Calculated properties

LaNaGeSe$_4$ (I222) / r²SCAN+rVV10 / volumetric mass density 4.92 g/cm^3 / energy relative to the most stable decomposition products 86 meV atom⁻¹ / E$_{coh}$ 4.12 eV/atom
CsZnSb2 (P21/c) / HSE06 / calculated energy band gap 0.70 eV
CuHfSi (Pnma) / r²SCAN, for the best-conducting or the mean polarisation (remark: above a zero of ε1 at 0.85 eV that is too damped to count) / energy ħω_pl of the lowest plasma resonance (highest-conductivity or mean polarisation) 18.65 eV
K2Li2SiSe4 (Ibam) / r2SCAN / volumetric mass density 3.15 g/cm^3 / energy relative to the most stable decomposition products -14 meV atom⁻¹ / E$_{coh}$ 3.43 eV/atom
YbLiCl$_3$ (Cmcm) / r²SCAN+D4 / frequency of the highest optical mode at q = 0 neglecting LO–TO splitting 366 cm-1
SnWO4 (P2/c) / r²SCAN with independent particles and HSE06's gap / ion-clamped dielectric constant within the independent-particle approximation (IPA) 4.92 / Abbe no. 14.2 / polarization anisotropy of the absorption onset 0.23 eV / maximum theoretical power conversion efficiency (PCE) of a solar absorber layer 500 nm thick 2.9 % / α at λ = 589 nm 0.00 per μm
PtK$_2$F$_6$ (P-3m1) / r2SCAN / static dielectric constant ε$_0$ 6.0
Ti$_2$MgC (P6$_3$/mmc) / r2SCAN / volumetric mass density 3.54 g/cm^3 / energy relative to the most stable decomposition products 30 meV atom⁻¹ / E$_{coh}$ 5.21 eV/atom / total DOS at the Fermi energy 0.63 per eV per atom